1. Si(110) surface covered with adsorbed hydrogen, reaction Ge2H6(g) + H* → GeH3* + GeH4(g) (exchange with a surface group; the molecule's Ge atom gives one of its own H atoms to the leaving group, and takes the surface's) at a surface Si atom, A = 1.25 nm² per surface cell: ωB97M-V//r²SCAN+rVV10 with a CCSD(T) cluster correction (remark: not checked against measurements; a lower path may exist) ΔE‡ (from the adsorbed state) 1.66 eV, apparent activation energy (TS relative to the separated reactants) 1.36 eV, reverse barrier height with respect to the products in their adsorbed state 1.67 eV, overall activation energy, largest rise from any state to a later one, with desorption included 1.66 eV
2. loss of one Cl atom from adsorbed RuCl2(CO) to the surface, forming RuCl(CO)* and Cl*, on Al-terminated RuAl(100): r²SCAN+rVV10//rev-vdW-DF2 (remark: this method puts whole depositions too far uphill) reaction energy for separately adsorbed reactants and products -0.06 eV
3. pristine Mo(110), C atom (in C6H13S; bonded to 3 H and C) of reacted HexSH (split into C6H13S (on Mo) and H (on Mo)), at a coverage of 0.89/nm²: PBEsol ΔSCF on r²SCAN+rVV10 geometries (remark: its lab check passed, but had no case like this; other products may be lower) C 1s core-level binding energy relative to E_F (calibrated against one experimental peak) 284.64 eV
4. porous organosilicate glass (SiCOH) with two methyl groups to three Si (modelled as Si27C18O45H54), reaction Si-CH3 + HCl → Si-Cl + CH4 of one molecule with one Si-CH3 bond, mean over 3 typical bonds: r²SCAN+rVV10 (remark: this method missed its lab check on reaction energies; the glass is a bond-switching model) final-state energy relative to the free reactant molecule and pristine glass (by-product in the gas phase, negative if exoergic) -1.02 eV
5. RbAg5Se3 (P4/nbm, #125), r2SCAN-relaxed structure: r²SCAN + spin-orbit coupling (remark: its Fermi surface is small, so slight doping could change this greatly) areal ballistic conductance for transport normal to the (001) plane 0.0102 ×10¹⁵ S/m², areal ballistic conductance for transport normal to the (100) plane 0.0166 ×10¹⁵ S/m², areal ballistic conductance for transport normal to the (110) plane 0.0162 ×10¹⁵ S/m², areal ballistic conductance for transport normal to the (101) plane 0.0155 ×10¹⁵ S/m², areal ballistic conductance for transport normal to the (111) plane 0.0156 ×10¹⁵ S/m²
6. (102)[010] symmetric tilt grain boundary in MoSi2 with the C11b structure: PBEsol (remark: not checked against measurements; a lower structure may exist) GBE (grain boundary energy) 2.128 J/m²
7. GaAs (F-43m, #216), sheared along [-1-12] on (111), cell otherwise free to relax: r²SCAN initial shear modulus 39 GPa
8. ordered Hf0.5Zr0.5O2 (Pc, #7), pair made of an interstitial H atom and Al incorporated on the Hf sublattice, polar orthorhombic phase, Hf and Zr in alternate (001) planes, charge -2, atom: Zr with 1 H at 1.97 Å and 7 O at 2.04 to 2.39 Å, 2.0 Å from the defect: PBEsol ΔSCF on r²SCAN geometries (remark: such values missed their lab check, which had only other elements) Zr 3d XPS chemical shift relative to the defect-free host -0.59 eV
9. NiAl (Pm-3m), Si on Ni's site: r²SCAN ΔV_rel, 216-site supercell 4.6 Å3, d_min(defect–Al) 2.57 Å, net atomic charge of the Si defect atom from Bader analysis -1.77 e
10. gaseous Ru(CO)(PMe3), name: carbonyl(trimethylphosphine)ruthenium: B2GP-PLYP-D3(BJ)//ωB97X-D3(BJ) (remark: not checked against measurements; a ground state's spin is unsure) vertical IE 6.36 eV, adiabatic ionization energy 6.22 eV, adiabatic electron affinity EA_ad 0.78 eV
11. polar orthorhombic (Pca21) ZrO2 with Ca on 3.12% of the cation sites and compensating vacancies on 1.56% of the O sites, (111) film at 0% biaxial strain, one quasi-random Zr31CaO63 cell: LDA (remark: not checked against measurements) average low-frequency dielectric constant at constant strain 24.7, through-thickness static dielectric constant at fixed strain 25.2, orientationally averaged ε_∞ 5.42, ε_11^S (static, a = long axis) 21.1, static dielectric constant along b at fixed strain 26.2, polar-axis (c) static dielectric constant, strain-clamped 26.9
12. amorphous Ga-Zn-O with Ga:Zn = 2:1, Zn atom (bonded to 4 O; 2.86 Å from the defect) at an O vacancy (charge +2; the missing O was bonded to 1 Ga and 2 Zn; nearest metals Ga at 1.9 Å, Zn at 2.9 Å, Ga at 2.9 Å, Zn at 3.0 Å and Zn at 3.1 Å): HSE06 on r²SCAN geometries (remark: such values missed their lab check; a learned potential made the glass) C_Q (e²qQ/h) of ⁶⁷Zn -29.4 MHz
13. low-density amorphous InGaZnO4 (4.75 g/cm³), O atom (bonded to 1 Ga and 2 Zn; 3.83 Å from the defect) at interstitial H (charge -1; as H on metal; nearest metals Ga at 1.6 Å, Ga at 3.3 Å, Zn at 3.5 Å, Zn at 3.5 Å and Ga at 3.6 Å): LAK on r²SCAN geometries (remark: such values missed their lab check; a learned potential made the glass; usually not the lowest form at this charge; includes a lasting rearrangement of the glass) ¹⁷O C_Q 4.37 MHz
14. Si dangling bond back-bonded to two Si and one O near the SiO2/Si(001) interface, 1.2 Å into the Si from interface 1, total charge 0, reaction: Si• + NH3 → Si-NH2 + H: r²SCAN+rVV10 (remark: one path at one site in one model; the released atom ends up bonded, not free; an end point may not be fully relaxed; not checked against measurements) initial-state energy on the reaction path, measured from the bare neutral dangling bond and isolated NH3 -0.31 eV
15. gaseous Si2F6, name: hexafluorodisilane: binary-encounter-Bethe (BEB) theory on Hartree-Fock orbitals with an ωB97M-V threshold (remark: not checked against measurements) total electron ionization cross section at 200 eV 8.64 Å², total electron ionization cross section at 500 eV 5.80 Å², total electron ionization cross section at 1000 eV 3.72 Å²
16. pristine Cu(111), surface Cu atom (bonded to 9 Cu, and to I and Hf of the adsorbate; 0.1 Å above the adsorbate-free surface's top heavy atom; one of 3 alike) beside intact adsorbed HfI4, at a coverage of 1.14/nm²: RPBE ΔSCF on r²SCAN+rVV10 geometries (remark: its lab check passed, but had no case like this) Cu 2p3/2 core-level binding energy relative to E_F (calibrated against one experimental peak) 932.72 eV, binding energy offset of the copper 2p3/2 photoemission peak from the substrate's own peak -0.09 eV
17. a regular As-As bond near the interface of Al2O3 on As-terminated In0.5Ga0.5As(001), 1.2 Å into the In0.5Ga0.5As from interface 1, the upper As-terminated (001) face of In0.5Ga0.5As against Al2O3, total charge 0, reaction: among the atoms of As-As + HF, a step that breaks As-As, Al-O and F-H and forms As-As, As-H, Al-F and Al-F: HISS + transition-state theory with a kT/h prefactor (remark: one path at one site in one model; a more direct path may be much lower; an end point may not be fully relaxed; not checked against measurements) log10 of the ZPE-corrected forward rate constant in s⁻¹ at 125 °C 10.2, log10 of the ZPE-corrected forward rate constant in s⁻¹ at 400 °C 11.5, log10(k_rev/s⁻¹) with zero-point energy correction at 125 °C -12.9, log10(k_rev/s⁻¹) with zero-point energy correction at 400 °C -2.1
18. the fourth transition state in the aqueous cleavage of the Ge-Ge bond of GeH2(OH)-GeH3 (a cluster model of germanium) by F⁻, 3 further explicit waters, etchant at 1 mol/L, associative path; at this point: H transfer: B3LYP-D4/C-PCM d(Ge–Ge) for the bond to the leaving group 4.334 Å, unsigned wavenumber of the imaginary mode 1383 cm⁻¹
19. amorphous HfO2 with 6.7 OH/nm², reaction BCl3 → BCl2* + Cl*, A = 1.19 nm² per cell: rev-vdW-DF2//r²SCAN+rVV10 (remark: r2SCAN+rVV10 missed its lab check on barriers; one patch of a glass that a learned potential made; other bonds change too) apparent barrier (transition state vs. separated reactants) -1.85 eV
20. hydroxylated monoclinic ZrO2(-111), with 4.5 bridging OH per nm², reaction Si(nPr)(OMe)3 → Si(nPr)(OMe)2* + OMe* (Si(nPr)(OMe)3 = trimethoxy(propyl)silane), 1.33 nm² cell: ωB97M-V//r²SCAN+rVV10 (remark: r2SCAN+rVV10 missed its lab check on barriers) apparent barrier (transition state vs. separated reactants) -1.78 eV
21. Si at the coincidence interface of Cu(111) with N-terminated WC-type TaN(0001), one solute atom per 0.66 nm², matched at 4:3 surface cells, rotated by 30°, TaN strained by -0.6% and -0.6%: PBEsol (remark: not checked against measurements; an idealized interface, with no sites tried inside the TaN) segregation energy at the most stable site, relative to a substitutional site in bulk Cu (negative = favorable segregation) -0.52 eV
22. periodic (110) heterostructure of alternating B1-phase MgO and BeO layers, 3 and 1 cation planes in turn, stress-free, space group Pm, pseudocubic axes a ≤ b: PBEsol (remark: the same calculation in PBEsol on the r2SCAN+rVV10 structure missed its lab check) optical dielectric constant along the a axis 3.16, ε_∞ (E ∥ b) 3.16, c-axis electronic dielectric constant 3.17
23. the reaction Zn(C2H5)Cl* → Zn(C2H5)* + Cl* on Ru(0001): harmonic transition-state theory on optB88-vdW//rev-vdW-DF2 (remark: the same calculation in rev-vdW-DF2 missed its lab check on barriers; no saddle, as the path falls straight to the products; a reactant or product has no intact minimum) lg(k_rev/s⁻¹) at 300 °C, site-normalised, unit coverages 4.0
24. fluorinated β-Ga2O3(010), with 11.6 F per nm², ligand transfer F* + AlCl(CH3)2 → Cl* + AlF(CH3)2, which hands Cl to a top Ga atom (originally bonded to 3 F and 2 O; already with 1 Cl in place of as many F), 1.37 nm² cell: ωB97M-V//r²SCAN+rVV10 (remark: not checked against measurements; the surface is metastable, as it has a lower form) reactant adsorption energy before reaction (negative means binding) -2.08 eV